{"compound": "Pt3Se2Te4(010)", "space_group": "Cm", "system": "d_slab = 6.0 Å", "method": "GGA-PBE", "mean distance to the nearest neighbour [Å]": 2.564, "distance between the film's outermost nuclei [Å]": 3.919, "shortest distance between two atoms [Å]": 2.448}
{"compound": "TaN", "system": "(10-10) slab, roughly 8 Å in thickness, outermost Ta sites occupied by Nb", "method": "GGA-PBE", "mean distance to the nearest neighbour [Å]": 2.094, "height between the outermost atoms [Å]": 5.645, "distance from a replaced site to the nearest atom of the rest of the film [Å]": 2.077}
{"compound": "Co2Cu(11-20)", "space_group": "P-3m1", "system": "d_slab = 3.7 Å", "method": "GGA-PBEsol", "mean distance to the nearest neighbour [Å]": 2.321, "distance between the film's outermost nuclei [Å]": 2.439, "shortest distance between two atoms [Å]": 2.217}
{"compound": "SrCd2P2", "space_group": "P-3m1", "system": "(0001) surface, 7.3 Å film", "method": "GGA-PBE", "mean distance to the nearest neighbour [Å]": 2.711, "distance between the film's outermost nuclei [Å]": 4.992, "shortest distance between two atoms [Å]": 2.590}
{"compound": "3R-NbS2", "system": "two-dimensional (2D) nanosheet, layer count 3", "method": "PBE+D3(BJ)", "mean distance to the nearest neighbour [Å]": 2.466, "height between the outermost atoms [Å]": 14.99, "mean spacing of the layers [Å]": 5.926}
{"compound": "MnP-type ZrTe", "space_group": "Pnma", "system": "(100) surface, 14.8 Å film", "method": "GGA-PBE", "mean distance to the nearest neighbour [Å]": 2.915, "distance between the film's outermost nuclei [Å]": 14.31, "shortest distance between two atoms [Å]": 2.867}
{"compound": "ordered PtGe0.5Si0.5(110)", "space_group": "Pmc21", "system": "d_slab = 9.3 Å", "method": "DFT-LDA", "mean distance to the nearest neighbour [Å]": 2.422, "distance between the film's outermost nuclei [Å]": 8.573, "shortest distance between two atoms [Å]": 2.385}
{"compound": "FeCoB2(010)", "space_group": "Pmc21", "system": "d_slab = 7.8 Å", "method": "GGA-PBEsol", "mean distance to the nearest neighbour [Å]": 1.911, "distance between the film's outermost nuclei [Å]": 6.728, "shortest distance between two atoms [Å]": 1.709}
{"compound": "chalcopyrite MgSiAs2(110)", "space_group": "I-42d", "system": "d_slab = 10.5 Å", "method": "GGA-PBEsol", "mean distance to the nearest neighbour [Å]": 2.392, "distance between the film's outermost nuclei [Å]": 9.348, "shortest distance between two atoms [Å]": 2.241}
{"compound": "rock-salt ZrC(001)", "space_group": "Fm-3m", "system": "d_slab = 7.0 Å", "method": "r²SCAN", "mean distance to the nearest neighbour [Å]": 2.290, "distance between the film's outermost nuclei [Å]": 4.629, "shortest distance between two atoms [Å]": 2.266}
{"compound": "θ-Al2O3(001)", "space_group": "C2/m", "system": "d_slab = 11.0 Å", "method": "GGA-PBE", "mean distance to the nearest neighbour [Å]": 1.778, "distance between the film's outermost nuclei [Å]": 9.934, "shortest distance between two atoms [Å]": 1.716}
{"compound": "ZrTiN2", "space_group": "P4/mmm", "system": "(110) surface, 6.7 Å film", "method": "GGA-PBE", "mean distance to the nearest neighbour [Å]": 2.152, "distance between the film's outermost nuclei [Å]": 4.638, "shortest distance between two atoms [Å]": 2.010}
{"compound": "AuAg2(10-11)", "space_group": "P-3m1", "system": "d_slab = 12.0 Å", "method": "GGA-PBE", "mean distance to the nearest neighbour [Å]": 2.897, "distance between the film's outermost nuclei [Å]": 9.628, "shortest distance between two atoms [Å]": 2.873}
{"compound": "ordered Li2Si0.5Ge0.5O3(010)", "space_group": "Cm", "system": "d_slab = 9.5 Å", "method": "GGA-PBEsol", "mean distance to the nearest neighbour [Å]": 1.745, "distance between the film's outermost nuclei [Å]": 7.847, "shortest distance between two atoms [Å]": 1.601}
{"compound": "ordered Ba0.5Sr0.5F2(100)", "space_group": "Pmn21", "system": "d_slab = 6.0 Å", "method": "GGA-PBE", "mean distance to the nearest neighbour [Å]": 2.437, "distance between the film's outermost nuclei [Å]": 5.871, "shortest distance between two atoms [Å]": 2.344}
{"compound": "Pb3C2Ge(11-20)", "space_group": "P3m1", "system": "d_slab = 8.0 Å", "method": "GGA-PBE", "mean distance to the nearest neighbour [Å]": 2.324, "distance between the film's outermost nuclei [Å]": 6.673, "shortest distance between two atoms [Å]": 2.229}
{"compound": "vacancy-ordered double perovskite Rb2TeCl6(111)", "space_group": "Fm-3m", "system": "d_slab = 12.2 Å", "method": "GGA-PBE", "mean distance to the nearest neighbour [Å]": 2.787, "distance between the film's outermost nuclei [Å]": 9.065, "shortest distance between two atoms [Å]": 2.546}
{"compound": "NbW3C4", "space_group": "Imm2", "system": "(100) surface, 5.9 Å film", "method": "GGA-PBE", "mean distance to the nearest neighbour [Å]": 2.093, "distance between the film's outermost nuclei [Å]": 4.476, "shortest distance between two atoms [Å]": 2.015}
{"compound": "Pt5PdSi3(100)", "space_group": "C2", "system": "d_slab = 6.1 Å", "method": "GGA-PBE", "mean distance to the nearest neighbour [Å]": 2.440, "distance between the film's outermost nuclei [Å]": 4.078, "shortest distance between two atoms [Å]": 2.418}
{"compound": "Al2GaP2As(010)", "space_group": "Imm2", "system": "d_slab = 17.6 Å", "method": "GGA-PBEsol", "mean distance to the nearest neighbour [Å]": 2.368, "distance between the film's outermost nuclei [Å]": 16.07, "shortest distance between two atoms [Å]": 2.330}
{"compound": "α-cristobalite SiO2(001)", "space_group": "P41212", "system": "d_slab = 7.1 Å", "method": "GGA-PBE", "mean distance to the nearest neighbour [Å]": 1.589, "distance between the film's outermost nuclei [Å]": 6.307, "shortest distance between two atoms [Å]": 1.527}
{"compound": "ordered W0.5Mo0.5SSe", "space_group": "Cm", "system": "two-dimensional (2D) nanosheet, layer count 2", "method": "PBE+D3(BJ)", "mean distance to the nearest neighbour [Å]": 2.446, "height between the outermost atoms [Å]": 9.652, "mean spacing of the layers [Å]": 6.258}
{"compound": "hafnon (HfSiO4)", "system": "(110)-oriented surface, d_slab = 4.7 Å", "method": "GGA-PBEsol", "mean distance to the nearest neighbour [Å]": 1.728, "distance between the film's outermost nuclei [Å]": 4.223, "shortest distance between two atoms [Å]": 1.644}